DFT results

Formula & Space group & System & Functional & Result \\
\hline
Cu5InO4 & P-1 & - & r2SCAN & V/N 12.9 Å3/atom \\
Al2IrO5 & No. 52 & - & r2SCAN & magnetic moment 0.00 μB per atom \\
Ni12AlO26 & No. 148 & - & r2SCAN & magnetic moment 0.02 μB per atom \\
Ru2P2S & P21/c & - & r²SCAN+rVV10 & V/N 14.4 Å3/atom \\
Ag2Be2SnS5 & No. 5 & - & r²SCAN+rVV10 & computed band gap 0.94 eV \\
NiTh3N2 & Cmcm & (111) surface, no spin & r2SCAN & work function Φ 2.59 eV \\
NiMnTe3 & No. 148 & - & r²SCAN+rVV10 & E_f -0.26 eV/atom \\
Cu15Fe3Sc15GaAlTiO38N & No. 143 & - & r²SCAN+U & modulus of rigidity 48 GPa; Young's modulus E 129 GPa \\
MnCuZnP2 & No. 156 & - & r²SCAN+rVV10 & crystallographic density Dx 5.34 g/cm^3; signed distance to the hull of all other phases (positive above) 106 meV per atom; cohesive energy Ec 3.53 eV/atom; DOS at EF 0.32 per eV per atom \\
V2MoO5 & No. 2 & - & r²SCAN+U & maximum atomic magnetic moment μ_max 1.69 μB; saturation magnetization 0.40 T; E(lowest non-FM order) − E(FM) -19 meV per magnetic atom \\
Co3Pt & Pm-3m & - & r2SCAN & V/N 12.2 Å3/atom \\
phosphonium bromide (PH4Br) & No. 129 & (102) slab & r²SCAN+rVV10 & surface energy σ 0.44 J/m2 \\